1. cubic BAs (F-43m), interstitial Li, charge +1: r2SCAN meta-GGA onsite force constant Φii of the lithium atom along any direction 7.5 eV/Å²
2. Si2N2O (Cmc21), B on Si's site next to interstitial H, charge +1, spin 1/2, about C1 symmetry, nucleus: Si with 1 O at 1.61 Å and 3 N at 1.70 to 1.82 Å, 1.82 Å from the atom with the most spin: PBEsol on HSE06 geometries spin density integrated over the atom's Voronoi cell -0.001 electrons